First-principles data

With HSE06 + spin-orbit coupling, we obtain for the junction between GaP1−xSbx (x = 0.1875) and Ge grown on Ge(110) (remark: this method failed a lab check: barrier for electrons) a conduction band offset of Ge with respect to GaP0.8125Sb0.1875 of -0.267 eV.
Calculations on the junction between In0.3125Ga0.6875As0.25P0.75 and AlxGa1−xAs (x = 0.625) grown on GaAs(001) with HSE06 + spin-orbit coupling yield a conduction band offset of Al0.625Ga0.375As with respect to In0.3125Ga0.6875As0.25P0.75 of 0.193 eV, a valence band offset of In0.3125Ga0.6875As0.25P0.75 with respect to Al0.625Ga0.375As of 0.030 eV, a calculated energy gap of In0.3125Ga0.6875As0.25P0.75 of 1.732 eV and a calculated energy gap of Al0.625Ga0.375As of 1.955 eV.
With a dielectric-dependent hybrid + spin-orbit coupling, we obtain for the junction between Ba0.5Pb0.5Hf0.25Sn0.75O3 and KTaO3 grown on KTaO3(001) (remark: this method failed a lab check: barrier for electrons) a conduction band offset of KTaO3 with respect to Ba0.5Pb0.5Hf0.25Sn0.75O3 of -0.958 eV.
With HSE06 + spin-orbit coupling, we obtain for MgSe/ZnSe0.5Te0.5 on InP(001) a conduction band offset of ZnSe0.5Te0.5 with respect to MgSe of -0.134 eV, a valence band offset of MgSe with respect to ZnSe0.5Te0.5 of -1.452 eV, a calculated energy gap of MgSe of 3.524 eV and a calculated energy gap of ZnSe0.5Te0.5 of 1.938 eV.
Calculations on NaNbO3/Sr0.5Pb0.5Hf0.5Ti0.5O3 on SrTiO3(001) with a dielectric-dependent hybrid + spin-orbit coupling (remark: this method failed a lab check: barrier for electrons) yield a conduction band offset of Sr0.5Pb0.5Hf0.5Ti0.5O3 with respect to NaNbO3 of 1.012 eV.
With HSE06 + spin-orbit coupling, we obtain for the junction between AlAs1−xSbx (x = 0.8125) and InAs grown on InAs(110) a conduction band offset of InAs with respect to AlAs0.1875Sb0.8125 of -1.319 eV, a valence band offset of AlAs0.1875Sb0.8125 with respect to InAs of 0.123 eV, a calculated energy gap of AlAs0.1875Sb0.8125 of 1.496 eV and a calculated energy gap of InAs of 0.300 eV.
With HSE06 + spin-orbit coupling, we obtain for the junction between AlxGa1−xAs (x = 0.25) and AlxGa1−xAs (x = 0.5625) grown on GaAs(001) a conduction band offset of Al0.5625Ga0.4375As with respect to Al0.25Ga0.75As of 0.152 eV, a valence band offset of Al0.25Ga0.75As with respect to Al0.5625Ga0.4375As of 0.181 eV, a calculated energy gap of Al0.25Ga0.75As of 1.623 eV and a calculated energy gap of Al0.5625Ga0.4375As of 1.956 eV.
With HSE06 + spin-orbit coupling, we obtain for ZnSe/Hg0.0625Mg0.9375S on GaAs(001) a conduction band offset of Hg0.0625Mg0.9375S with respect to ZnSe of 0.149 eV, a valence band offset of ZnSe with respect to Hg0.0625Mg0.9375S of 1.341 eV, a calculated energy gap of ZnSe of 2.318 eV and a calculated energy gap of Hg0.0625Mg0.9375S of 3.809 eV.
With a dielectric-dependent hybrid + spin-orbit coupling, we obtain for the junction between BaxPb1−xTiO3 (x = 0.5) and AgNbO3 grown on SrTiO3(001) (remark: this method failed a lab check: barrier for electrons) a conduction band offset of AgNbO3 with respect to Ba0.5Pb0.5TiO3 of -0.494 eV.
Calculations on In0.5625Ga0.4375As0.0625Sb0.9375/In0.9375Ga0.0625As on InAs0.625Sb0.375(001) with HSE06 + spin-orbit coupling (remark: a layer has next to no gap) yield a conduction band offset of In0.9375Ga0.0625As with respect to In0.5625Ga0.4375As0.0625Sb0.9375 of -0.617 eV, a valence band offset of In0.5625Ga0.4375As0.0625Sb0.9375 with respect to In0.9375Ga0.0625As of 0.429 eV, a calculated energy gap of In0.5625Ga0.4375As0.0625Sb0.9375 of 0.175 eV and a calculated energy gap of In0.9375Ga0.0625As of -0.013 eV.
With HSE06 + spin-orbit coupling, we obtain for the junction between InSb and Cd0.6875Mg0.3125Se0.125Te0.875 grown on InSb(110) (remark: this method failed a lab check: barrier for electrons) a conduction band offset of Cd0.6875Mg0.3125Se0.125Te0.875 with respect to InSb of 0.544 eV.
With HSE06 + spin-orbit coupling, we obtain for the junction between InxAl1−xN (x = 0.125) and AlxGa1−xN (x = 0.6875) grown on GaN(0001) a conduction band offset of Al0.6875Ga0.3125N with respect to In0.125Al0.875N of 0.155 eV, a calculated energy gap of In0.125Al0.875N of 4.338 eV and a calculated energy gap of Al0.6875Ga0.3125N of 4.447 eV.